Calculations on an O atom (bonded to 3 In and 1 Ga at 1.87 to 2.41 Å) in amorphous indium-gallium oxide (1:1 In:Ga) (undefected host, quenched structure no. 1) with r2SCAN with semicore states (remark: such values missed their lab check; a learned potential made the glass) yield a ¹⁷O QCC (C_Q) of -2.12 MHz. With HSE06 on r2SCAN+rVV10 geometries, we obtain for wurtzite-structure Al$_{0.75}$Sc$_{0.25}$N with 16.7% of its cation sites occupied by La ((0001) growth plane, -3% biaxial strain, disorder represented by a single quasi-random Al$_{28}$Sc$_{12}$La$_{8}$N$_{48}$ supercell) (remark: this method missed its lab check) a computed band-gap energy (counting any defect levels) of 3.29 eV. With HSE06 on r2SCAN geometries, we obtain for an O atom (bonded to 4 In; 2.67 Å from the defect) at an O vacancy holding one H (charge +1; as H on metal; the missing O was bonded to 4 In; nearest metals In at 2.2 Å, In at 2.2 Å, In at 2.3 Å, In at 2.3 Å and In at 3.4 Å) in amorphous In-Ga-Zn-O (In:Ga:Zn = 10:1:1) (remark: such values missed their lab check; a learned potential made the glass) a ¹⁷O QCC (C_Q) of -1.62 MHz. With detailed balance with unit sticking on optB88-vdW//rev-vdW-DF2, we obtain for adsorbed CH$_{3}$CH(OH)CH$_{2}$NCH$_{2}$ on the Ni-terminated (100) surface of δ-Ni$_{2}$Si (axis convention b < a < c) (remark: the same calculation in rev-vdW-DF2 missed its lab check on binding energies) a log₁₀ of the desorption rate coefficient in s⁻¹ at 200 °C of -1.5, a log₁₀ of the desorption rate coefficient in s⁻¹ at 300 °C of 1.9 and a log₁₀ of the desorption rate coefficient in s⁻¹ at 400 °C of 4.2.